Calculated properties

rVV10 run on Bi2S2Te in R-3m, No. 166, 2D slab, layer number N = 1 finished: ionization potential = 6.3 eV
PBEsol run on MoCu4 in I4/mmm, No. 139, (110)-oriented surface, 5.4 Å thin film finished: surface energy = 2.3 J/m2
HSE06 run on Ni2P2O7 in C2/m (remark: not the ground state) finished: lattice constant a = 6.435 Å, lattice constant b = 8.268 Å, lattice constant c = 4.476 Å, density = 4.170 g/cm³, mean distance to the nearest neighbour = 1.618 Å, β of the conventional cell = 103.0 ° [experiment: density = 4.1698 g/cm³ (β, single crystal, 853 K, X-ray density, high-temperature Weissenberg X-ray)]
PBEsol run on SrPt2ZnIn in I-4m2, No. 119, Cu(Zn) defect, site fraction 1/5 finished: density of states within about 0.4 eV of the Fermi level = 0.427 states/eV per atom
r2SCAN+rVV10 run on Ti2CoGa3 in P63/mmc, (10-10) surface, 13.0 Å film finished: work function = 4.1 eV
r²SCAN run on dipalladium silicide (Pd2Si) in P4/nmm, No. 129 finished: calculated band gap = 0.0 eV [experiment: Pd2Si (P-62m): band gap = 0 eV (a metal, no gap)]
r2SCAN+SOC run on MgPt5Zn4 in P4/mmm, No. 123, (101)-oriented surface, 8.5 Å thin film finished: work function = 4.3 eV
r²SCAN run on La5Sn2Ge in Pbam, No. 55, (010)-oriented surface, 6.3 Å thin film finished: mean distance to the nearest neighbour = 3.082 Å, distance between the film's outermost nuclei = 5.166 Å, shortest distance between two atoms = 2.988 Å
PBEsol+SOC run on Nb2FeB2 in P4/mbm, No. 127 finished: density of states within about 0.4 eV of the Fermi level = 0.529 states/eV per atom, largest spin moment on one atom = 1.611 μB, largest orbital moment on one atom, in size = 0.043 μB
HSE03 run on HfTiN2 in R3m, No. 160, neutral Vac(N) defect (next to 3 Hf and 1 Ti), 28-atom simulation cell finished: density of states within about 0.4 eV of the Fermi level = 0.305 states/eV per atom
r2SCAN-L run on InPS2Se2 in C2, No. 5 (remark: doubtful: it includes the strain energy of another functional's geometry) finished: formation energy = -0.4 eV/atom
HSE06 run on HoAuPb in F-43m finished: density of states within about 0.2 eV of the Fermi level = 1.734 states/eV per atom, spin polarisation near the Fermi level = -76.43 %, largest spin moment on one atom = 3.366 μB